First-principles data

Within r²SCAN+rVV10, SrNb2Se4 [Cmm2] is found to have a density of 5.88 g/cm³, an energy above competing phases of 24 meV/atom and a cohesive energy of 5.16 eV/atom.
Measurements on La2Pd2O5 (P42/m) find a density of 7.555 g/cm³ (powder, X-ray). Within r²SCAN, La2Pd2O5 [P42/m] is found to have a density of 7.48 g/cm³, an energy above competing phases of -60 meV/atom and a cohesive energy of 5.76 eV/atom.
BaSrY26Zn5S23 [P4/mmm] was studied in r²SCAN, where its density equals 4.77 g/cm³, its energy above competing phases equals 39 meV/atom, its cohesive energy equals 5.24 eV/atom and its states at Fermi level equals 0.34 per eV per atom.
AgS3O10 [C2/c] was studied in r²SCAN, where its density equals 3.01 g/cm³, its energy above competing phases equals 7 meV/atom and its cohesive energy equals 3.95 eV/atom.
Within r²SCAN, BeGeAs2 [I-42d] is found to have a density of 4.85 g/cm³, an energy above competing phases of -65 meV/atom and a cohesive energy of 3.59 eV/atom.
PbHf3N2 [P63/mmc] was studied in r²SCAN, where its density equals 13.97 g/cm³, its cohesive energy equals 6.50 eV/atom and its states at Fermi level equals 0.257 per eV per atom.
Sr3SiC2O4 [Pnma] was studied in r²SCAN, where its density equals 3.49 g/cm³, its energy above competing phases equals 145 meV/atom and its cohesive energy equals 5.89 eV/atom.
Measurements on SrTe (Fm-3m) find a cohesive energy of 165 kcal/mol. Measurements on SrTe (rock-salt, Fm-3m) find a density of 4.83 g/cm³. Within r²SCAN+rVV10, strontium telluride [P63/mmc] is found to have a density of 3.91 g/cm³ and a cohesive energy of 4.06 eV/atom.